First-principles data

DFT (r2SCAN) run on V-Cu-Zn compound VCu3Zn2 in P4/mmm finished: mean Bader charge (V) = 0.75 e, mean Bader charge (Cu) = -0.34 e, mean Bader charge (Zn) = 0.14 e
DFT (r2SCAN) run on Fe14NiIr in Cmmm finished: mean Bader charge (Fe) = 0.11 e, mean Bader charge (Ni) = -0.29 e, mean Bader charge (Ir) = -1.24 e
DFT (r2SCAN) run on HgAlIO6 in P-31c finished: mean Bader charge (Hg) = 1.28 e, mean Bader charge (Al) = 2.59 e, mean Bader charge (I) = 3.63 e, mean Bader charge (O) = -1.25 e
DFT (r2SCAN) run on Mg-Hf-Pt compound MgHfPt in P4/nmm finished: mean Bader charge (Mg) = 1.48 e, mean Bader charge (Hf) = 1.72 e, mean Bader charge (Pt) = -3.20 e
DFT (r2SCAN) run on La6Pt3C in P21/c finished: mean Bader charge (La) = 1.33 e, mean Bader charge (Pt) = -1.99 e, mean Bader charge (C) = -2.01 e
DFT (r2SCAN) run on LaNiBC in P4/nmm finished: mean Bader charge (La) = 1.71 e, mean Bader charge (Ni) = -0.09 e, mean Bader charge (B) = 0.49 e, mean Bader charge (C) = -2.11 e
DFT (r2SCAN) run on Co-Pt compound Co7Pt in Fm-3m finished: mean Bader charge (Co) = 0.14 e, mean Bader charge (Pt) = -0.98 e
r2SCAN+rVV10 run on C13H16BNO2 in C2/c finished: mean Bader charge (C) = 0.11 e, mean Bader charge (H) = 0.04 e, mean Bader charge (B) = 2.28 e, mean Bader charge (O) = -1.35 e, mean Bader charge (N) = -1.61 e
DFT (r2SCAN) run on Sc5Si2Te in I4/mcm finished: mean Bader charge (Sc) = 1.27 e, mean Bader charge (Si) = -2.13 e, mean Bader charge (Te) = -1.94 e
r2SCAN+rVV10 run on rubidium titanium selenide (Rb3TiSe3) in C2/m finished: mean Bader charge (Rb) = 0.79 e, mean Bader charge (Ti) = 1.48 e, mean Bader charge (Se) = -1.29 e
DFT (r2SCAN) run on gallium chromium vanadium selenide (GaCrV3Se8) in R3m finished: mean Bader charge (Ga) = 1.08 e, mean Bader charge (Cr) = 1.24 e, mean Bader charge (V) = 1.39 e, mean Bader charge (Se) = -0.81 e
DFT (r2SCAN) run on calcium gold silicide (Ca2AuSi) in P2_1/m finished: mean Bader charge (Ca) = 1.38 e, mean Bader charge (Au) = -1.62 e, mean Bader charge (Si) = -1.15 e
DFT (r2SCAN) run on hafnium rhodium silicide (HfRh2Si2) in I4/mmm finished: mean Bader charge (Hf) = 1.80 e, mean Bader charge (Rh) = -1.15 e, mean Bader charge (Si) = 0.25 e
r2SCAN+rVV10 run on rubidium tin bromide (Rb3SnBr7) in Cm finished: mean Bader charge (Rb) = 0.86 e, mean Bader charge (Sn) = 1.80 e, mean Bader charge (Br) = -0.63 e
DFT (r2SCAN) run on cesium calcium protactinium oxide (Cs3Ca2PaO6) in C2/m finished: mean Bader charge (Cs) = 0.79 e, mean Bader charge (Ca) = 1.58 e, mean Bader charge (Pa) = 2.84 e, mean Bader charge (O) = -1.39 e
DFT (r2SCAN) run on Ca-La-Pt-Ga compound CaLaPt8Ga2 in P6/mmm finished: mean Bader charge (Ca) = 1.49 e, mean Bader charge (La) = 1.80 e, mean Bader charge (Pt) = -0.58 e, mean Bader charge (Ga) = 0.69 e
DFT (r2SCAN) run on Ru-Zn-Sn compound Ru2Zn3Sn2 in Pnma finished: mean Bader charge (Ru) = -0.72 e, mean Bader charge (Zn) = 0.23 e, mean Bader charge (Sn) = 0.37 e
r2SCAN+rVV10 run on strontium bismuth indium telluride (Sr2BiInTe5) in Cmc2_1 finished: mean Bader charge (Sr) = 1.51 e, mean Bader charge (Bi) = 0.83 e, mean Bader charge (In) = 0.77 e, mean Bader charge (Te) = -0.92 e
r2SCAN+U+rVV10 run on Co(BF4)2 in C2/c finished: mean Bader charge (Co) = 1.58 e, mean Bader charge (B) = 2.52 e, mean Bader charge (F) = -0.83 e
DFT (r2SCAN) run on Y-Ni-Ga compound Y3NiGa2 in Pnma finished: mean Bader charge (Y) = 1.52 e, mean Bader charge (Ni) = -1.26 e, mean Bader charge (Ga) = -1.64 e
r2SCAN+rVV10 run on rubidium potassium oxide (RbK5O3) in C2/m finished: mean Bader charge (Rb) = 0.74 e, mean Bader charge (K) = 0.76 e, mean Bader charge (O) = -1.51 e
DFT (r2SCAN) run on Ta-Cu-Zn compound TaCu2Zn3 in P4/mmm finished: mean Bader charge (Ta) = 0.56 e, mean Bader charge (Cu) = -0.18 e, mean Bader charge (Zn) = -0.07 e
r2SCAN+rVV10 run on La6P2NSe3 in C2/m finished: mean Bader charge (La) = 1.63 e, mean Bader charge (P) = -1.85 e, mean Bader charge (N) = -1.88 e, mean Bader charge (Se) = -1.40 e
DFT (r2SCAN) run on ordered Mg1.5Zn0.5Cu in P4/mmm finished: mean Bader charge (Mg) = 1.55 e, mean Bader charge (Cu) = -1.63 e, mean Bader charge (Zn) = -1.40 e